Simulation summary

| formula | space group | case | functional | remark | result |
|---|---|---|---|---|---|
| GdCu2O4 | I4_1/a | - | MACE-MPA-0 (machine-learned potential) | without LO-TO splitting | top zone-centre optical mode 569 cm^-1 |
| SnGe3Se3Te | Pm | - | HSE06@PBE | - | calculated band-gap energy 0.9 eV |
| W2Ru5Al | Amm2 | - | PET-OMat-S (machine-learned potential) | without LO-TO splitting | top zone-centre optical mode 331 cm^-1 |
| RbTaCl6 | R-3m | - | LMBJ | - | hole effective mass (harmonic mean over directions) 3.123 m0 |
| MoTa2SnSe8 | P2/m | - | rev-vdW-DF2 | - | D(E) averaged from about 0.4 eV below to about 0.4 eV above E_F 0.314 states/eV per atom |
| YbNi2Ge2 | I4/mmm | -1.5% strain applied along the [001] axis | DFT-r2SCAN | - | volume per atom 16 Å³ per atom |
| GdCuSi | P63/mmc | -3% biaxial strain in the (10-10) plane | MACE-MPA-0 (machine-learned potential) | - | volume per atom 18 Å³ per atom |
| Fe4NiAl2 | R-3m | at 2 GPa | DFT-r2SCAN | - | D(E) averaged from about 0.2 eV below to about 0.2 eV above E_F 0.527 states/eV per atom; spin polarisation in the vicinity of the Fermi level -23.07 %; maximum site-projected spin moment 2.466 μB |
| Mn2PtPdNi2 | P4/mmm | - | LDA (VWN) | - | magnetization M 1.5 Bohr magnetons per atom |
| NbAu2 | P6/mmm | -4.5% biaxial strain in the (11-20) plane | DFT-HSE06 | doubtful | mean Fermi speed 7.865 10⁵ m/s |
| CsLiFeS2 | Cmme | spin spiral, turn angle 120° | DFT-HSE06 | - | maximum site-projected spin moment 3.382 μB |
| LuPt5As | P4/mmm | - | PET-OMat-S (machine-learned potential) | without LO-TO splitting | top zone-centre optical mode 222 cm^-1 |
| Mg2GeTe4 | I-42m | - | revTPSS | - | m_e* 0.56 m0 |
| MoReS4 | - | two-dimensional (2D) nanosheet, isotropic in-plane strain of +1.5% | PET-MAD-S 1.6 (machine-learned potential) | - | energy difference ΔE with respect to the unstrained lattice 5.734 meV per atom; avg. in-plane σ_2D (tension > 0) 2.091 N/m |
| LaTaN2O | Fmmm | -1.5% (001) biaxial strain | DFT-r2SCAN | - | m_e* 0.39 m0 |
| In3AlP3As | Pm | - | HSE03 | - | calculated band-gap energy 1.4 eV |
| tin monocarbide (SnC) | P6_3/mmc | - | r²SCAN+rVV10 | - | E_f 1.3 eV/atom |
| C28H26Pb2 | P-1 | - | M08-SO | - | calculated direct band gap 3.659 eV |
| CdHg2S2Se | Cmc2_1 | - | Stillinger-Weber (force field) | - | volume per atom 26 Å³ per atom |
| TiRh4Zn2Ge | P4/mmm | ordered P4/mmm structure with 100% unlike-atom pairs | DFT-r2SCAN | - | volume per atom 14 Å³ per atom |
| Hf2TiRu | P4/mmm | +1.5% (001) biaxial strain | MACE-MPA-0 (machine-learned potential) | - | energy difference ΔE with respect to the unstrained lattice 5.457 meV per atom; average in-plane normal stress (+ tensile, − compressive) 3.108 GPa |
| Ag2CdZn3Ga2S8 | P1 | - | DFT-r2SCAN | - | volume per atom 21 Å³ per atom |
| FeNi5 | Cmmm | +1.5% strain applied along the [001] axis | PET-OMat-S (machine-learned potential) | - | volume per atom 11 Å³ per atom |
| Lu4Sb2BiAs | R3m | ordered R3m structure with 30% unlike-atom pairs | PET-OMAD-S (machine-learned potential) | doubtful: it relaxed to a cell whose proportions differ from the given one's by over 8% | E_f -0.9 eV/atom |